Computed values

At the transition-state theory on rev-vdW-DF2//r²SCAN+rVV10 level, the reaction WCl5 → WCl4* + Cl* at a full inhibitor layer of (dimethylamino)trimethylsilane (bound by SiMe3(NMe2) → SiC5H14N* + ½ H2; 2.0 per nm²), less one molecule per cell, on bare W(110) (1.48 nm² cell, gas at 10 Pa) (remark: not checked against measurements; from a constrained structure, not a true saddle; with estimated vibrations) shows an Arrhenius activation energy of the surface reaction starting from the adsorbed state at 400 °C of 0.25 eV, a log k (base 10, k in s⁻¹) for the surface reaction from the adsorbed state at 400 °C of 11.3 and a log10(forward TOF / s⁻¹) at 400 °C, without the back reaction of 4.0.
At the LAK + Boltzmann transport with a constant mean free path level, delta-AuSn (r2SCAN-optimized geometry) (remark: the same calculation in r2SCAN missed its lab check) shows a low-field ordinary Hall constant at 295 K for a field applied along the a direction (positive if hole-like) of -1.23 ×10⁻¹⁰ m³/C, an ordinary Hall resistivity per unit field ρ$_H$/B at 295 K for weak B along c (negative for electron-like conduction) of -2.22 ×10⁻¹⁰ m³/C and a direction-averaged initial slope dρ_H/dB of the ordinary Hall resistivity at 295 K (negative if electron-like) of -1.56 ×10⁻¹⁰ m³/C.
According to r²SCAN-D4//ωB97X-D3(BJ), the gas-phase dissociative electron attachment e⁻ + InCl2(NC4H8) → InCl2 + NC4H8⁻ (ligand: pyrrolidino) (remark: not checked against measurements) has a thermochemical onset at 0 K of 1.57 eV.
At the DD-r²SCAN level, the Si vacancy in zincblende SiGe (#216) (alloy with ordered site occupancy, spin-only moment 3 μ_B at charge state -1, 2 μ_B at charge state -2) (remark: the spin is unsure; such values missed their lab check) shows a reorganization energy in charge state -1, from the optimized geometry of charge state -2 of 0.19 eV, a Huang–Rhys factor on the q = -1 potential energy surface, starting from the q = -2 structure of 15, an effective vibrational energy ħΩ of the charge -1 state along the -1/-2 configuration coordinate of 13 meV, a reorganization energy in charge state -2, from the optimized geometry of charge state -1 of 0.14 eV, a Huang–Rhys factor on the q = -2 potential energy surface, starting from the q = -1 structure of 12 and an effective vibrational energy ħΩ of the charge -2 state along the -1/-2 configuration coordinate of 12 meV.
At the r²SCAN ΔSCF on HSE06 geometries level, an O atom (bonded to 3 Hf at 2.04 to 2.09 Å; 2.2 Å from the defect's centre; 5.2 Å into the amorphous HfO2 from the interface) at an O vacancy (charge +1; spin moment 1 μB; 5.5 Å into the amorphous HfO2 from the interface) in a stack of amorphous HfO$_2$ on an amorphous SiO$_2$ substrate (remark: atoms' shifts narrowly missed their lab check; one small model of the interface; the mean of any spin-split line) shows an O 1s CLS vs. mean BE inside defect-free a-HfO$_2$ of 0.21 eV.
According to vdW-DF2, HF adsorbed on bare β-Mo2N(001) (coverage 0.69 per nm², intact) (remark: the same calculation in r2SCAN+rVV10 missed its lab check; the surface is metastable, as it has a lower form) has an E$_{ads}$ (negative for stable adsorption) of -0.34 eV.
According to r2SCAN meta-GGA, a Ga atom (bonded to 4 O; 3.84 Å from the defect) at an O vacancy (charge 0; the missing O was bonded to 1 In and 2 Zn; nearest metals In at 1.8 Å, Zn at 1.8 Å, Zn at 2.2 Å, Zn at 2.8 Å and In at 3.4 Å) in amorphous In-Ga-Zn oxide (In:Ga:Zn = 1:1:2) (remark: not checked against measurements; a learned potential made the glass; with the core hole its sign may differ) has a Ga 1s binding energy shift in the initial-state approximation, relative to the Ga mean in the pristine film of -0.33 eV and a Ga 1s binding energy shift in the initial-state approximation, relative to the same atom without the defect of -0.09 eV.
At the HSE06 hybrid DFT level, a pair made of a Si vacancy and a F interstitial in diamond cubic elemental silicon (#227) (charge 0, spin 1/2, about Cs symmetry, nucleus: Si with 4 Si at 2.35 to 2.36 Å, 5.82 Å from the atom with the most spin) shows an integrated spin magnetization in the atom's Voronoi volume of 0.019 electrons, a s contribution to the site's PAW-sphere spin magnetisation of 0.002 electrons, a p-orbital spin population in the atom's PAW sphere of 0.006 electrons and a d contribution to the site's PAW-sphere spin magnetisation of 0.001 electrons.
At the DD-RSH-CAM level, a P interstitial in cubic gallium(III) antimonide (remark: an unsure finite-size correction; not converged with the cell's size; a lower state may be missing; spin-orbit coupling matters here, and is left out; a charge may not be stable; this method missed its lab check) shows a (+1/0) donor level above the valence band of 0.38 eV, a (+1/0) donor level below the conduction band of 0.63 eV, a (0/-1) acceptor level above the valence band of 0.45 eV and a (0/-1) acceptor level below the conduction band of 0.56 eV.
At the r²SCAN with HSE06 band edges + a polaron self-interaction correction level, Ti-site W in tetragonal barium metatitanate (under the most favourable growth conditions for the dopant, Δμ_W = 0 eV and Δμ_Ti = -3.43 eV relative to the elemental phases) (remark: the perfect host is probably unstable at 0 K; not checked against measurements) shows a defect formation energy ΔH$_D$,q (q = +1, E$_F$ = E$_V$) of -2.73 eV.
According to B2GP-PLYP-D3(BJ)//ωB97X-D3(BJ), the gas-phase dissociative ionization e⁻ + InO(OH) → InO + OH⁺ + 2 e⁻ (remark: not checked against measurements) has a thermochemical onset at 0 K of 16.02 eV.
At the optB88-vdW//rev-vdW-DF2 level, the (110) face of tetragonal ZrAl$_3$ (zirconium trialuminide) (#139) (outer planes as cut: Al4/Al2Zr2/Al4/Al2Zr2 at depths of 0.0/1.4/2.8/4.3 Å, axes: 4.0 × 4.0 × 17.3 Å) (remark: not checked against measurements) shows an electron work function of 4.23 eV. Experimentally, ZrAl3 (phase not stated) has a work function of 3.31 eV (1400 K, approximate).
According to rev-vdW-DF2, Ti-doped 2H-MoS$_2$ monolayer (free-standing) with Ti replacing Mo and a neighbouring adsorbed H atom (remark: the same atoms are lower as another defect; not checked against measurements) has an E$_{bind}$ for neutral pair from neutral constituents (positive = bound) of 1.48 eV.
At the LAK on r²SCAN geometries level, an O atom (bonded to 4 In; 3.27 Å from the defect) at an O vacancy (charge 0; the missing O was bonded to 3 In; nearest metals In at 1.7 Å, In at 2.0 Å, In at 2.6 Å, Zn at 3.3 Å and In at 3.6 Å) in a-In–Ga–Zn–O with cation ratio In:Ga:Zn = 3:1:1 (remark: such values missed their lab check; a learned potential made the glass) shows a ¹⁷O NMR quadrupolar coupling parameter C_Q of -2.28 MHz.
At the RPBE level, H on an interstitial site at the (113) twin boundary in C54-structured TiSi$_2$ (area per solute 0.72 nm², axis convention a < b < c) (remark: not checked against measurements; the fracture surfaces are metastable) shows a change in ideal work of separation per segregant atom, Rice-Wang thermodynamic model, segregant remaining at its as-fractured site (negative if embrittling) of -0.46 eV.
At the r²SCAN+rVV10 level, polar orthorhombic (Pca21) HfO2 with Mn on 6.25% of the cation sites and compensating vacancies on 3.12% of the O sites (stress-free, one quasi-random Hf30Mn2O62 cell, uniform polarization reversal through the tetragonal structure) (remark: not checked against measurements) shows an energy barrier for polarization reversal of 60.0 meV per formula unit, an end-point energy difference of the switching path (final minus initial) at fixed dopant arrangement of 23.7 meV per formula unit and a P$_s$ = ΔP/2 along the c axis of 46.5 μC/cm2.